Calculated properties

| crystal | space group | system | method | remark | work function [eV] |
|---|---|---|---|---|---|
| Cr1 O5 P1 | - | S incorporated on the P sublattice in a sheet, 1 of 4 replaced | HSE12s | - | 6.45 |
| Au1 Ni1 | - | (001)-oriented film, thickness: approx. 14 Å | r²SCAN | doubtful | 4.93 |
| (100)-oriented Cu2 O8 Ru3 surface | C2/m | t_film = 4.7 Å | r²SCAN | doubtful | 5.38 |
| (110)-oriented Au1 Ca5 Zn4 surface | P4/mmm | t_film = 10.2 Å | GGA-PBEsol | - | 3.02 |
| (10-10)-oriented Ir1 La2 surface | P-3m1 | t_film = 14.6 Å | r²SCAN+SOC | - | 2.54 |
| Ti2In2N | R-3m | (11-20) surface, 6.2 Å film | GGA-PBEsol | - | 3.68 |
| (110)-oriented Sn1 Ti2 V1 surface | P4/mmm | t_film = 4.7 Å | LDA | - | 4.81 |
| (11-20)-oriented Au1 Ga1 Hf4 N2 surface | P-6m2 | t_film = 4.8 Å | HSE06 | - | 3.57 |
| HfWN | P3m1 | (11-20) surface, 4.7 Å film | GGA-PBEsol | - | 3.19 |
| Mo1 Nb2 Se6 | C2/m | 2D form, 2 monolayers | r²SCAN+D3(BJ) | - | 5.39 |
| PtV2Te6 | C2/m | sheet, 2 layers | r²SCAN+D3(BJ)-ATM | - | 5.09 |
| Rh2MoO6 | P42/mnm | (001) surface, 4.5 Å film | GGA-PBEsol | - | 4.94 |
| (100)-oriented Al2 V5 surface | C2/m | t_film = 13.7 Å | OFR2 | - | 3.92 |
| LaPt2SnP | P4/nmm | (110) surface, 8.9 Å film | GGA-PBEsol | - | 4.09 |
| Te8 Ti3 V1 | R-3m | 2D form, 1 monolayer | r²SCAN+D3(BJ) | - | 5.06 |
| La3FeAl3Si2 | P-62m | (10-10) surface, 12.2 Å film | r²SCAN | - | 2.84 |